Computed values

LaAuGa6 (P4/mmm), -1% biaxial strain in the (100) plane by PET-OMat-S (machine-learned potential) (remark: without LO-TO splitting) → highest Γ-point phonon frequency 245 cm⁻¹
2H-tungsten ditelluride (P63/mmc), under uniaxial strain of -1.6% in the [0001] direction by DFT (LDA) → strain energy per atom 1.085 meV per atom, uniaxial stress σ (positive in tension) -0.934 GPa
BaSrAg4Ge2Si2 (Amm2) by DFT-PBEsol → V/N 20.8 Å³/atom
tetragonal Ca3Al (P4/mmm), keeping the Ca3Mg lattice by DFT-HSE06 (remark: doubtful) → N(E) within ~0.2 eV of EF 1.006 states/eV per atom
tetragonal Sc2Pt2Ni2ZnIn (P-4m2) by MACE-MPA-0 (machine-learned potential) → enthalpy of formation -0.69 eV per atom
RuAgZn2 (Fm-3m) by DFT (LDA) → V/N 13.4 Å³/atom
tetragonal ZrAuIn2 (P4/mmm) by MACE-MPA-0 (machine-learned potential) → second-order elastic constant C44 57.58 GPa, Poisson's ratio (Hill) 0.302, vL (polycrystal) 3.909 km s⁻¹, polycrystalline transverse sound velocity 2.082 km s⁻¹, Debye temperature (elastic) 250.9 K
trigonal TaNbSi3C5 (P3m1), at 3 gigapascals by r2SCAN+SOC (remark: doubtful: the average over energy may be far from the value at the Fermi level itself, and can even change the other way) → N(E) within ~0.2 eV of EF 0.311 states/eV per atom
trigonal BaCe2Se3 (P-3m1) by WC → magnetic moment 0.33 μB/atom
WGe2 (I4/mmm), +1.5% uniaxial strain along [100] by DFT-PBEsol → N(E) within ~0.2 eV of EF 0.281 states/eV per atom, mean carrier speed at the Fermi energy 4.559 10⁵ m/s, strain energy per atom 2.880 meV per atom, uniaxial stress σ (positive in tension) 4.154 GPa
Ca2SCl2 (P-3m1) by optB88-vdW → effective mass of electrons 0.67 m_e
cubic CoW (Pm-3m) by DFT (LDA) (remark: not the ground state; doubtful: the cells may be in different spin or electronic states, so their differences needn't come from the stated change; without LO-TO splitting) → highest Γ-point phonon frequency 30 cm⁻¹
Fe2Zn2OSe3 (C222), on the lattice of Fe2Zn2OTe3 by DFT-PBEsol → mean NN distance 2.337 Å, mean bond length between the Se site and its 4 nearest neighbours 2.499 Å
Sc3RuLiAg (I4/mmm) by optB88-vdW → N(E) within ~0.4 eV of EF 0.829 states/eV per atom
tetragonal Tl2TeS4 (I4/m) by DFT-PBEsol → effective mass of electrons 0.32 m_e
trigonal In5AlP4Sb2 (P3m1), under uniaxial strain of -0.75% in the [1-100] direction by DFT-r2SCAN (remark: without LO-TO splitting) → highest Γ-point phonon frequency 428 cm⁻¹
orthorhombic Al5P3Se3 (Pmm2) by DFT (LDA) → hole effective mass (harmonic mean over directions) 0.686 m_e
tetragonal Nb4N3 by PET-MAD-S 1.6 (machine-learned potential) → enthalpy of formation -1.15 eV per atom
tetragonal TaMoNb4W6 (I4/mmm) by LDA (VWN) → N(E) within ~0.4 eV of EF 0.588 states/eV per atom
WMoPt2Al4 (Pmmm) by r2SCAN+SOC → N(E) within ~0.2 eV of EF 0.593 states/eV per atom
monoclinic ordered CdS0.25Se0.75 (Pm) by r2SCANh → theoretical minimum vertical band gap 1.714 eV
CaInGeH (P3m1) by HISS → lowest zone-center optical phonon frequency (negative if imaginary) 118.0 cm⁻¹
tetragonal Fe4Pd5 (I4/mmm) by rVV10 → N(E) within ~0.2 eV of EF 1.028 states/eV per atom, spin polarization near the Fermi level -62.97 %, highest spin moment of any atom 2.829 Bohr magnetons
hexagonal Nd2AuZnSi2 (P-6m2) by optB88-vdW+U+SOC → N(E) within ~0.2 eV of EF 0.664 states/eV per atom, highest spin moment of any atom 2.901 Bohr magnetons, maximum on-site orbital magnetic moment (absolute value) 1.398 Bohr magnetons
Ca3Ag2Ga (Cmmm) by DFT-PBEsol → K0 43 GPa
orthorhombic Ga2AlP2As (Imm2) by DFT-PBEsol (remark: doubtful) → effective mass of electrons 0.36 m_e
trigonal Ca2SF2 (P-3m1) by AM05 (remark: without LO-TO splitting) → highest Γ-point phonon frequency 325 cm⁻¹
Ti3Se2S4 (C2/m) by r2SCAN+D3(BJ) → density 3.951 g/cm3, mean NN distance 2.436 Å, lattice parameter along the a axis 5.969 Å, lattice constant b 10.34 Å, c-axis lattice parameter 5.854 Å, β angle of the conventional unit cell 90.71 degrees
Nb2CuGe (P4/mmm) by N12 → V/N 15.3 Å³/atom
monoclinic Hg2SbPO4I2 (Pm) by HSE06+D3 (remark: doubtful: the cell and its end members may not have kept one structure) → mixing enthalpy with respect to P21/m HgSbO2I and P21/m HgPO2I 23.69 meV per atom
orthorhombic ordered Ti0.5Zr1.5Ga (Fmm2), keeping the HfZr3Ga2 lattice by DFT-PBEsol → electron-phonon coupling strength λ 0.522, electronic mean free path ℓ at 300 K 2.702 nm
W2SnMoS8 (P3m1) by DFT-HSE06 → theoretical minimum vertical band gap 1.529 eV